Calculated properties

Formula	Case	Functional	Remark	Enthalpy at 298 K relative to the separated reactants [kJ/mol]
product complex of the gas-phase reaction Hf(N(CH3)2)3Cp + HOSiH2OSiH2OH → Hf(OSiH2OSiH2OH)(N(CH3)2)2Cp + HN(CH3)2	singlet; path: direct proton transfer from the second OH; second reactant: a molecular model of a pair of neighbouring silanols; surface modeled: silica	r²SCAN-D4//ωB97X-D3(BJ)	not checked against measurements	-178.3
product complex of the vapor-phase ligand redistribution RhCl₃ + SiH₂Cl₂ → RhHCl₂ + SiHCl₃	singlet	r²SCAN-D4//ωB97X-D3(BJ)	not checked against measurements; a ground state's spin is unsure	-214.7
encounter complex in the gas-phase protolytic reaction of GaF₂I with HI yielding GaFI₂ and HF	singlet	PW6B95-D3(BJ)//ωB97X-D3(BJ)	not checked against measurements	-32.3
the reactant complex of the gas-phase protolysis ScCp2Cl + CH3OH → Sc(CH3O)Cp2 + HCl	singlet	ωB97M-V//ωB97X-D3(BJ)	not checked against measurements	-80.7
pre-reactive complex for gas-phase ligand exchange between Nb(CH₃)Cl₄ and Al(CH₃)₃ to form Nb(CH₃)₂Cl₃ and Al(CH₃)₂Cl	singlet	ωB97M-V//ωB97X-D3(BJ)	not checked against measurements	-29.4
intermediate in the gas-phase formation of TiH₄ and BH₂Cl from TiH₃Cl and BH₃ via ligand exchange	singlet, with both the old and the new bonds	PW6B95-D3(BJ)//ωB97X-D3(BJ)	not checked against measurements	-93.9
product-complex minimum on the gas-phase potential energy surface for the protolysis ScCl₃ + HBr → ScBrCl₂ + HCl	singlet	ωB97M-V//ωB97X-D3(BJ)	not checked against measurements	-58.1
the product complex of the gas-phase ligand exchange SiH2(OCH3)2 + AlH3 → SiH3OCH3 + AlH2(CH3O)	singlet	PBE0-D3(BJ)//ωB97X-D3(BJ)	not checked against measurements	-129.9
the reactant complex of the gas-phase oxidative addition Ru(CH2CHCHCH2)(CO)2 + H2O → RuH(CH2CHCHCH2)(OH)(CO)2	singlet	r²SCAN-D4//ωB97X-D3(BJ)	not checked against measurements	-57.2
product complex of the gas-phase protolysis Ni(CH2CHCH2)Cp + HBr → NiCpBr + CH3CHCH2	singlet	ωB97M-V//ωB97X-D3(BJ)	not checked against measurements	-113.9
an intermediate of the gas-phase reaction Ru(C2H5)Cp(CO)2 + SiH3OH → Ru(OSiH3)Cp(CO)2 + C2H6	singlet, in which the incoming O or N is bound to a CO's carbon; second reactant: a molecular model of a lone silanol, in its smallest model; surface modeled: silica	PBE0-D3(BJ)//ωB97X-D3(BJ)	not checked against measurements	54.0
reactant complex of the gas-phase protolysis TiCp(OH)2Cl + H2O → TiCp(OH)3 + HCl	singlet	ωB97M-V//ωB97X-D3(BJ)	not checked against measurements	-32.3
Ta(CH₃)₃Cl₂···SiF₂ reactant complex on the gas-phase insertion pathway to Ta(SiClF₂)(CH₃)₃Cl	singlet	PBE0-D3(BJ)//ωB97X-D3(BJ)	not checked against measurements	-17.8
the reactant complex of the gas-phase protolysis AlCl3 + HBr → AlBrCl2 + HCl	singlet	PBE0-D3(BJ)//ωB97X-D3(BJ)	not checked against measurements	-37.3
the product complex of the gas-phase abstraction MoOCl4 + GeH3 → MoOCl3 + GeH3Cl	doublet	PBE0-D3(BJ)//ωB97X-D3(BJ)	not checked against measurements	-245.0
encounter complex of NiCl₂ and SiHCl₃ en route to the oxidative-addition product NiH(SiCl₃)Cl₂ in the gas phase	triplet	PW6B95-D3(BJ)//ωB97X-D3(BJ)	not checked against measurements	-31.7
reactant complex of the gas-phase oxidative addition Rh(EtCp)(CO) + SiH2Cl2 → RhH(SiHCl2)(EtCp)(CO)	singlet	r²SCAN-D4//ωB97X-D3(BJ)	not checked against measurements	-92.4
encounter complex in the gas-phase protolytic reaction of Mo(NH₂)Cl₄ with NH₃ yielding Mo(NH₂)₂Cl₃ and HCl	doublet	r²SCAN-D4//ωB97X-D3(BJ)	not checked against measurements	-90.1
the reactant complex of the gas-phase abstraction RhH(PF3)4 + CH3 → Rh(PF3)4 + CH4	doublet	PBE0-D3(BJ)//ωB97X-D3(BJ)	not checked against measurements	-7.4
encounter complex in the gas-phase protolytic reaction of NiCl₂ with PH₃ yielding Ni(PH₂)Cl and HCl	triplet	ωB97M-V//ωB97X-D3(BJ)	not checked against measurements	-79.8
pre-reactive complex for gas-phase ligand exchange between TaH₃F₂ and AlH₃ to form TaH₄F and AlH₂F	singlet	PW6B95-D3(BJ)//ωB97X-D3(BJ)	not checked against measurements	-140.1
product complex of the vapor-phase ligand redistribution NbH₃Cl₂ + SiH₄ → NbH₄Cl + SiH₃Cl	singlet	PBE0-D3(BJ)//ωB97X-D3(BJ)	not checked against measurements	27.8
encounter complex in the gas-phase protolytic reaction of Hf(OH)F₃ with H₂O yielding Hf(OH)₂F₂ and HF	singlet	ωB97M-V//ωB97X-D3(BJ)	not checked against measurements	-68.7
product complex of the vapor-phase ligand redistribution HfF₄ + GeH₄ → HfHF₃ + GeH₃F	singlet	ωB97M-V//ωB97X-D3(BJ)	not checked against measurements	93.7
pre-reactive complex for gas-phase ligand exchange between WH₂Cl₃ and AlH₃ to form WH₃Cl₂ and AlH₂Cl	doublet	PW6B95-D3(BJ)//ωB97X-D3(BJ)	not checked against measurements; a structure keeps a stray imaginary mode; strong spin-orbit coupling is left out	-124.7
product complex of the vapor-phase ligand redistribution AlF₃ + Ga(CH₃)₃ → Al(CH₃)F₂ + Ga(CH₃)₂F	singlet	PW6B95-D3(BJ)//ωB97X-D3(BJ)	not checked against measurements	-162.8
pre-reaction complex for the gas-phase abstraction reaction Ti(CH₃)Cl₃ + CH₃ → Ti(CH₂)Cl₃ + CH₄	doublet	PBE0-D3(BJ)//ωB97X-D3(BJ)	not checked against measurements	-4.2
product complex of the vapor-phase ligand redistribution MoF₅ + SiH₂Cl₂ → MoHF₄ + SiHCl₂F	doublet	r²SCAN-D4//ωB97X-D3(BJ)	not checked against measurements	-65.1
pre-reactive complex for gas-phase ligand exchange between Ru(CH₃)F₄ and Al(CH₃)₃ to form Ru(CH₃)₂F₃ and Al(CH₃)₂F	quartet	PW6B95-D3(BJ)//ωB97X-D3(BJ)	not checked against measurements	-116.5
reactant complex of the gas-phase abstraction Ni(dmap)2 + CH3 → Ni(CH3N(CH3)CH2CH(CH2)O)(dmap) + CH4	doublet; dmap: 1-dimethylamino-2-propoxide	r²SCAN-D4//ωB97X-D3(BJ)	not checked against measurements	-9.3
reactant complex of the gas-phase ligand exchange AlHCl2 + AlH3 → AlH2Cl + AlH2Cl	singlet	PBE0-D3(BJ)//ωB97X-D3(BJ)	not checked against measurements	-133.4
encounter complex in the gas-phase protolytic reaction of Hf(OH)₂F₂ with H₂O yielding Hf(OH)₃F and HF	singlet	ωB97M-V//ωB97X-D3(BJ)	not checked against measurements	-61.6